Computed values

Q: What does r2SCAN+rVV10 give for a neutral vacancy on the molybdenum sublattice in molybdic oxide-II (32-atom cell, O-rich growth conditions)?
A: The defect formation energy is 3.1 eV.

Q: What does PET-MAD-S 1.6 (machine-learned potential) give for a neutral Ge vacancy (site 2 of 5) in Ge5Si9 (space group R3m) (42-atom cell, Si-rich)?
A: The defect formation energy is 3.2 eV.

Task: estimate the GGA-PBE result for a neutral Zn vacancy (site 1 of 4) in MgCdZn4O6 (space group Cm) (36-atom cell, from the pure elements).
Answer: defect formation energy 5.2 eV

Task: estimate the MACE-MPA-0 (machine-learned potential) result for a neutral vacancy on the oxygen sublattice (5-fold site) in BST50 (space group #107) (30 atoms per supercell, pure elements as reference).
Answer: defect formation energy 5.2 eV

Q: What does GGA-PBEsol give for a neutral nitrogen interstitial in Hf1 N3 Zr2 (space group #164) (24 atoms per supercell, pure elements as reference)?
A: The defect formation energy is 2.9 eV.

Q: What does RPBE give for a neutral zinc antisite on the mercury site in ordered Hg$_{0.5}$Zn$_{0.5}$S (space group #160) (28 atoms per supercell, pure elements as reference)?
A: The defect formation energy is -1.1 eV.

Task: estimate the GGA-PBE result for a neutral vacancy on the niobium sublattice in Nb1 Si4 Ti3 (space group #47) (32 atoms per supercell, pure elements as reference).
Answer: defect formation energy 1.6 eV

Task: estimate the GGA-PBE result for a neutral H interstitial in Pt (space group Fm-3m) (27-atom cell, from the pure elements).
Answer: defect formation energy 0.6 eV

Q: What does DFT-LDA give for a neutral vacancy on the antimony sublattice (site 3 of 5) in Ga6 P1 Sb5 (space group #1) (24 atoms per supercell, pure elements as reference)?
A: The defect formation energy is 2.4 eV.

Q: What does r2SCAN+rVV10 give for a neutral vacancy on the chlorine sublattice in rhombohedral chromium trichloride (32-atom cell, Cr-rich growth conditions) (remark: doubtful: it includes the strain energy of another functional's geometry)?
A: The defect formation energy is 1.1 eV.

Q: What does r2SCAN+D3(BJ) give for a neutral tin antisite on the cadmium site in B4 Cd1 Sn1 (space group #47) (24 atoms per supercell, pure elements as reference) (remark: doubtful: it includes the strain energy of another functional's geometry)?
A: The defect formation energy is 0.5 eV.

Task: estimate the optB88-vdW result for a neutral boron antisite on the sulfur site (site 1 of 4) in B2 Ba1 S4 (space group #9) (28 atoms per supercell, pure elements as reference) (remark: doubtful: it includes the strain energy of another functional's geometry).
Answer: defect formation energy 3.9 eV

Q: What does SevenNet-l3i5 (machine-learned potential) give for a neutral vacancy on the aluminum sublattice (site 3 of 3) in Al2 In1 P3 (space group #25) (24 atoms per supercell, pure elements as reference)?
A: The defect formation energy is 4.1 eV.

Task: estimate the GGA-PBE result for a neutral tin antisite on the selenium site (next to 3 Ge) in Ge3 S1 Se3 Sn1 (space group #6) (32 atoms per supercell, pure elements as reference) (remark: doubtful: it includes the strain energy of another functional's geometry).
Answer: defect formation energy 2.0 eV

Q: What does DFT-LDA give for a neutral vacancy on the carbon sublattice (site 1 of 3) in C6 Hf5 Nb1 (space group #164) (48 atoms per supercell, pure elements as reference)?
A: The defect formation energy is 1.6 eV.

Task: estimate the rev-vdW-DF2 result for a neutral platinum antisite on the zirconium site (site 1 of 3) in Pt1 S4 Te4 Zr3 (space group #6) (24 atoms per supercell, pure elements as reference) (remark: doubtful: it includes the strain energy of another functional's geometry).
Answer: defect formation energy 3.4 eV

Q: What does r²SCAN give for a neutral vacancy on the cadmium sublattice (site 2 of 2) in Cd2 Pb1 Se6 Zn3 (space group #8) (36 atoms per supercell, pure elements as reference) (remark: doubtful: it includes the strain energy of another functional's geometry)?
A: The defect formation energy is 2.7 eV.

Q: What does GGA-PBE give for a neutral vacancy on the oxygen sublattice (site 1 of 3) in ordered Hf$_{0.25}$Ti$_{0.75}$O$_2$ (space group #65) (24 atoms per supercell, pure elements as reference) (remark: doubtful: it includes the strain energy of another functional's geometry)?
A: The defect formation energy is 4.7 eV.

Task: estimate the PET-OMAD-S (machine-learned potential) result for a neutral cadmium interstitial in Cd1 Sn2 Te3 (space group #164) (24 atoms per supercell, pure elements as reference).
Answer: defect formation energy 1.2 eV

Task: estimate the MACE-MPA-0 (machine-learned potential) result for a neutral platinum antisite on the cobalt site in L10 CoPt (space group #123) (32-atom cell, Co-rich growth conditions).
Answer: defect formation energy 0.4 eV

Task: estimate the PET-OMat-S (machine-learned potential) result for a neutral N interstitial in C15 TaV2 (space group Fd-3m) (24-atom cell, Ta-rich).
Answer: defect formation energy -1.1 eV

Task: estimate the MACE-MPA-0 (machine-learned potential) result for a neutral vacancy on the iodine sublattice in Cl1 Cs1 I1 Tl1 (space group #99) (32 atoms per supercell, pure elements as reference).
Answer: defect formation energy 2.2 eV

Q: What does GGA-PBEsol give for a neutral Ge vacancy (site 2 of 3) in Sn2Ge3Si7 (space group P3m1) (36-atom cell, from the pure elements)?
A: The defect formation energy is 3.1 eV.

Task: estimate the PET-OMat-S (machine-learned potential) result for a neutral vacancy on the nickel sublattice in Co1 Ni1 Si4 (space group #166) (24 atoms per supercell, pure elements as reference).
Answer: defect formation energy 2.7 eV

Task: estimate the r2SCAN+rVV10 result for a neutral germanium antisite on the silicon site (site 2 of 5) in ordered Si$_{2.5}$Ge$_{0.5}$N$_4$ (space group #6) (42 atoms per supercell, pure elements as reference) (remark: doubtful: it includes the strain energy of another functional's geometry).
Answer: defect formation energy 2.6 eV

Q: What does PET-OMAD-S (machine-learned potential) give for a neutral tin antisite on the copper site (site 3 of 3) in Au1 Cu5 Sn2 (space group #38) (32 atoms per supercell, pure elements as reference)?
A: The defect formation energy is 1.0 eV.

Task: estimate the PET-OMAD-S (machine-learned potential) result for a neutral Si vacancy (site 4 of 5) in W4GeSi7 (space group Amm2) (24-atom cell, from the pure elements).
Answer: defect formation energy 2.4 eV

Q: What does GGA-PBE give for a neutral vacancy on the hafnium sublattice (site 2 of 2) in ordered Hf$_{0.75}$Zr$_{0.25}$O$_2$ (space group #121) (24 atoms per supercell, pure elements as reference)?
A: The defect formation energy is 16.0 eV.

Task: estimate the MACE-MPA-0 (machine-learned potential) result for a neutral tungsten interstitial in tungsten phosphide (space group #187) (36-atom cell, W-rich growth conditions).
Answer: defect formation energy 6.1 eV

Task: estimate the SevenNet-l3i5 (machine-learned potential) result for a neutral vacancy on the oxygen sublattice (site 3 of 3) in Ag1 Al3 Li2 O6 (space group #12) (36 atoms per supercell, pure elements as reference).
Answer: defect formation energy 7.2 eV

Q: What does TPSS give for a neutral K vacancy in K2S (space group Fm-3m) (24-atom cell, K-rich) (remark: doubtful: it includes the strain energy of another functional's geometry)?
A: The defect formation energy is 2.7 eV.

Q: What does GGA-PBEsol give for a neutral vacancy on the oxygen sublattice (next to 1 Hf) in Ba2 Hf1 O4 (space group #139) (35 atoms per supercell, pure elements as reference)?
A: The defect formation energy is 6.4 eV.